Formula	Case	Method	Surface energy [J/m^2]
rock-salt InN (001)	film 13.9 angstroms in thickness	PBEsol	0.9